According to PBEsol, diffusion of the Al self-interstitial along the coincidence interface of NiAl(110) with Ta-terminated WC-type TaN(0001) (13:20 supercell match, relative rotation 16.1°, with the strain (1.5% and -0.6%) applied to TaN) (remark: the same calculation in r2SCAN missed its lab check; an idealized interface; the defect's lowest form includes an antisite, and might come apart) has an E$_{seg}$ relative to the same defect in bulk NiAl (negative = bound) of -3.49 eV.